DFT results

Within PET-OMat-S (machine-learned potential), Mg5ZnO6 in Cmmm (-1% biaxial strain in the (001) plane) is found to have an energy relative to the unstrained cell of 1.805 meV/atom and a mean in-plane stress, positive in tension of -3.035 GPa.
Within PET-OMat-S (machine-learned potential), Si6C in R3m (-0.75% uniaxial strain along [11-20]) is found to have an energy relative to the unstrained cell of 0.492 meV/atom and a uniaxial stress, positive in tension of -1.140 GPa.
NbP in I4_1md (+0.5% biaxial strain in the (001) plane) was studied in r2SCAN, where its energy relative to the unstrained cell equals 1.017 meV/atom and its mean in-plane stress, positive in tension equals 1.982 GPa.
Sr2SnTiO6 in Fm-3m (+2.4% uniaxial strain along [110]) was studied in PBEsol, where its energy relative to the unstrained cell equals 5.209 meV/atom and its uniaxial stress, positive in tension equals 5.707 GPa.
Within PBE, ordered Sn0.2Si0.8C in Imm2 (-3% biaxial strain in the (001) plane) (remark: doubtful) is found to have an energy relative to the unstrained cell of 25.99 meV/atom.
A 2D form of InSe (+1.2% biaxial strain in its plane) was studied in PBE, where its energy relative to the unstrained cell equals 1.459 meV/atom and its mean in-plane stress, positive in tension equals 0.736 N/m.
Within PBEsol, Pt2NiCu3 in Cm (-1% biaxial strain in the (001) plane) is found to have an energy relative to the unstrained cell of 3.299 meV/atom and a mean in-plane stress, positive in tension of -4.093 GPa.
Mg4H7F in Amm2 (-1.5% uniaxial strain along [010]) was studied in PBEsol, where its energy relative to the unstrained cell equals 0.844 meV/atom and its uniaxial stress, positive in tension equals -1.547 GPa.